Calculated properties

- MgZr2Pt2 (P4/mbm), neutral Zr vacancy, 30-atom cell, from the pure elements: MACE-MPA-0 (machine-learned potential) defect formation energy 3.2 eV